Relaxed structures from a DFT study of RuO4 adsorbed on Ru/Si-terminated CsCl-type RuSi(110) precovered with 4.1 I per nm²

They can include metastable forms and reference structures, such as a clean host or a free molecule. Learned potentials proposed many of the starting structures, and made any amorphous part.

A slab (I4O4Ru33Si32, net moment 1.8 μB), relaxed in rev-vdW-DF2 with the first 32 atoms held:
73
Lattice="10.1525 0 0 -3.3842 9.5719 0 0 0 22.5" pbc="T T F"
Ru 0.846 1.196 6
Si 3.384 1.196 6
Ru 5.922 1.196 6
Si 8.46 1.196 6
Si 0 3.59 6
Ru 2.538 3.59 6
Si 5.076 3.59 6
Ru 7.614 3.59 6
Ru -0.846 5.982 6
Si 1.692 5.982 6
Ru 4.23 5.982 6
Si 6.768 5.982 6
Si -1.692 8.375 6
Ru 0.846 8.375 6
Si 3.384 8.375 6
Ru 5.922 8.375 6
Si 0 0 8.072
Ru 2.538 0 8.072
Si 5.076 0 8.072
Ru 7.614 0 8.072
Ru -0.846 2.393 8.072
Si 1.692 2.393 8.072
Ru 4.23 2.393 8.072
Si 6.768 2.393 8.072
Si -1.692 4.786 8.072
Ru 0.846 4.786 8.072
Si 3.384 4.786 8.072
Ru 5.922 4.786 8.072
Ru -2.538 7.179 8.072
Si 0 7.179 8.072
Ru 2.538 7.179 8.072
Si 5.076 7.179 8.072
Ru 5.907 1.194 10.03
Ru 7.656 3.627 10.036
Ru 5.94 8.335 10.027
Ru 0.882 1.223 10.053
Si 8.526 1.293 10.116
Ru 2.542 3.608 10.108
Ru -0.843 6.026 10.111
Si 3.329 8.318 10.108
Si 3.393 1.194 10.197
Si 5.118 3.531 10.187
Si 0.002 3.611 10.17
Ru 4.212 5.986 10.153
Si 6.752 5.979 10.193
Si -1.761 8.396 10.246
Ru 0.826 8.401 10.18
Si 1.683 6.019 10.254
Ru 4.291 9.561 11.878
Ru -0.816 2.441 12.15
Ru 5.954 4.615 12.145
Si 1.706 2.35 12.152
Ru 4.26 2.391 12.155
Ru 0.771 4.76 12.175
Si 3.254 4.832 12.171
Si 8.386 4.757 12.233
Si -0.005 7.145 12.199
Ru 7.55 7.134 12.204
Ru 2.621 7.301 12.211
Ru 2.408 0.013 12.258
Si 5.187 7.075 12.401
Si 4.869 0.103 12.45
Si 6.831 2.173 12.864
Si 6.6 9.494 12.968
O 4.229 7.216 13.787
O 2.05 8.792 13.77
Ru 4.018 9.267 14.212
O 6.906 1.592 14.433
I 4.422 3.975 14.501
O 5.948 9.444 14.506
I 0.328 3.385 14.557
I 7.808 6.257 14.803
I 2.57 0.197 14.951

A slab (I4O4Ru33Si32, net moment 1.4 μB), relaxed in rev-vdW-DF2 with the first 32 atoms held:
73
Lattice="10.1525 0 0 -3.3842 9.5719 0 0 0 22.5" pbc="T T F"
Ru 0.846 1.196 6
Si 3.384 1.196 6
Ru 5.922 1.196 6
Si 8.46 1.196 6
Si 0 3.59 6
Ru 2.538 3.59 6
Si 5.076 3.59 6
Ru 7.614 3.59 6
Ru -0.846 5.982 6
Si 1.692 5.982 6
Ru 4.23 5.982 6
Si 6.768 5.982 6
Si -1.692 8.375 6
Ru 0.846 8.375 6
Si 3.384 8.375 6
Ru 5.922 8.375 6
Si 0 0 8.072
Ru 2.538 0 8.072
Si 5.076 0 8.072
Ru 7.614 0 8.072
Ru -0.846 2.393 8.072
Si 1.692 2.393 8.072
Ru 4.23 2.393 8.072
Si 6.768 2.393 8.072
Si -1.692 4.786 8.072
Ru 0.846 4.786 8.072
Si 3.384 4.786 8.072
Ru 5.922 4.786 8.072
Ru -2.538 7.179 8.072
Si 0 7.179 8.072
Ru 2.538 7.179 8.072
Si 5.076 7.179 8.072
Ru 4.212 5.95 10.045
Ru 5.913 8.377 9.999
Ru 0.9 1.215 10.053
Si 8.533 1.22 10.13
Ru 5.958 1.258 10.1
Ru 2.548 3.582 10.13
Ru -0.837 5.995 10.091
Si 3.354 8.335 10.134
Ru 0.828 8.384 10.055
Si 3.423 1.15 10.228
Si 0.016 3.583 10.194
Si 5.038 3.599 10.175
Ru 7.66 3.603 10.186
Si 1.698 5.981 10.179
Si 6.728 6.028 10.201
Si -1.745 8.389 10.202
Ru 4.289 9.482 12.01
Ru 2.523 7.205 12.088
Si 1.686 2.245 12.175
Ru -0.715 2.328 12.188
Ru 4.168 2.366 12.241
Si 6.509 2.517 12.168
Ru 0.771 4.769 12.175
Si 3.366 4.835 12.207
Si -1.717 4.859 12.228
Ru 5.843 4.865 12.155
Si 0.048 7.124 12.216
Ru 7.565 7.226 12.151
Ru -0.885 9.492 12.208
Si 5.055 7.136 12.769
Si 1.683 9.563 12.788
Si 6.755 9.509 12.884
O 7.595 1.765 13.192
O 2.294 9.261 14.326
O 4.564 7.328 14.374
Ru 4.261 9.216 14.402
O 9.568 0.014 14.458
I 0.478 3.487 14.562
I -0.956 8.109 14.638
I 7.057 4.739 14.654
I 4.032 2.534 14.934

A slab (I4O4Ru33Si32, net moment 1.4 μB), relaxed in rev-vdW-DF2 with the first 32 atoms held:
73
Lattice="10.1525 0 0 -3.3842 9.5719 0 0 0 22.5" pbc="T T F"
Ru 0.846 1.196 6
Si 3.384 1.196 6
Ru 5.922 1.196 6
Si 8.46 1.196 6
Si 0 3.59 6
Ru 2.538 3.59 6
Si 5.076 3.59 6
Ru 7.614 3.59 6
Ru -0.846 5.982 6
Si 1.692 5.982 6
Ru 4.23 5.982 6
Si 6.768 5.982 6
Si -1.692 8.375 6
Ru 0.846 8.375 6
Si 3.384 8.375 6
Ru 5.922 8.375 6
Si 0 0 8.072
Ru 2.538 0 8.072
Si 5.076 0 8.072
Ru 7.614 0 8.072
Ru -0.846 2.393 8.072
Si 1.692 2.393 8.072
Ru 4.23 2.393 8.072
Si 6.768 2.393 8.072
Si -1.692 4.786 8.072
Ru 0.846 4.786 8.072
Si 3.384 4.786 8.072
Ru 5.922 4.786 8.072
Ru -2.538 7.179 8.072
Si 0 7.179 8.072
Ru 2.538 7.179 8.072
Si 5.076 7.179 8.072
Ru 5.927 1.188 9.999
Ru 0.822 8.347 10.045
Si 8.458 1.272 10.13
Ru 2.547 3.602 10.091
Ru 7.614 3.647 10.053
Ru -0.857 5.99 10.13
Ru 4.244 5.969 10.055
Si 3.357 8.333 10.134
Ru 5.969 8.43 10.101
Ru 0.844 1.244 10.186
Si 3.441 1.175 10.202
Si 5.106 3.543 10.202
Si -0.011 3.602 10.194
Si 1.688 5.987 10.179
Si 6.712 6.004 10.228
Si -1.67 8.342 10.175
Ru 7.508 0.025 12.011
Ru 2.567 7.172 12.087
Si 1.77 2.394 12.228
Ru 4.292 2.361 12.152
Ru 9.201 2.495 12.187
Ru 0.856 4.709 12.176
Ru 5.86 4.723 12.207
Si 8.322 4.731 12.175
Si 3.316 4.812 12.216
Ru 7.609 7.112 12.242
Si 0.052 7.178 12.207
Si -3.181 9.37 12.168
Ru -0.744 9.523 12.154
Si 5.07 7.17 12.789
Si 1.658 9.537 12.77
Si 6.715 2.361 12.884
O 9.284 0.571 13.191
O 4.584 7.645 14.328
O 2.002 9.139 14.375
Ru 3.884 9.484 14.405
O 6.978 1.848 14.458
I -0.258 4.005 14.561
I 4.581 4.195 14.638
I 2.117 1.056 14.653
I -2.338 7.039 14.934

A slab (I4Ru32Si32), relaxed in rev-vdW-DF2 with the first 32 atoms held:
68
Lattice="10.1525 0 0 -3.3842 9.5719 0 0 0 22.5" pbc="T T F"
Ru 0.846 1.196 6
Si 3.384 1.196 6
Ru 5.922 1.196 6
Si 8.46 1.196 6
Si 0 3.59 6
Ru 2.538 3.59 6
Si 5.076 3.59 6
Ru 7.614 3.59 6
Ru -0.846 5.982 6
Si 1.692 5.982 6
Ru 4.23 5.982 6
Si 6.768 5.982 6
Si -1.692 8.375 6
Ru 0.846 8.375 6
Si 3.384 8.375 6
Ru 5.922 8.375 6
Si 0 0 8.072
Ru 2.538 0 8.072
Si 5.076 0 8.072
Ru 7.614 0 8.072
Ru -0.846 2.393 8.072
Si 1.692 2.393 8.072
Ru 4.23 2.393 8.072
Si 6.768 2.393 8.072
Si -1.692 4.786 8.072
Ru 0.846 4.786 8.072
Si 3.384 4.786 8.072
Ru 5.922 4.786 8.072
Ru -2.538 7.179 8.072
Si 0 7.179 8.072
Ru 2.538 7.179 8.072
Si 5.076 7.179 8.072
Ru 0.85 1.19 10.116
Ru 5.921 1.206 10.068
Ru 2.53 3.596 10.107
Ru 7.621 3.59 10.107
Ru -0.855 5.989 10.121
Ru 4.234 5.979 10.085
Ru 0.816 8.385 10.097
Ru 5.949 8.361 10.106
Si 3.403 1.182 10.201
Si 8.458 1.176 10.196
Si 0 3.588 10.186
Si 5.077 3.588 10.166
Si 1.689 6.003 10.196
Si 6.754 5.993 10.203
Si -1.692 8.379 10.225
Si 3.376 8.381 10.169
Ru 4.294 2.402 12.14
Ru 5.891 4.741 12.149
Ru 2.54 7.235 12.122
Ru 4.217 9.527 12.122
Ru 2.527 0.038 12.205
Si 6.813 2.328 12.168
Ru -0.806 2.425 12.187
Si 1.746 2.384 12.165
Ru 0.825 4.727 12.189
Si 8.407 4.805 12.191
Si 3.33 4.858 12.206
Si 0.023 7.171 12.224
Ru 7.619 7.157 12.21
Si 10.119 0.004 12.251
Si 5.064 7.171 12.351
Si 5.082 0.001 12.483
I -0.208 3.74 14.621
I 4.754 3.822 14.589
I 0.015 9.445 14.836
I 6.914 7.348 14.857
